Computed values

| formula | space group | theory | remark | highest zone-center phonon [cm-1] |
|---|---|---|---|---|
| Zn₃PtGa₄ | P4/mmm | DFT-PBEsol | without LO-TO splitting | 180 |
| NaAgCdSnO4 | I-4 | SevenNet-l3i5 (machine-learned potential) | without LO-TO splitting | 585 |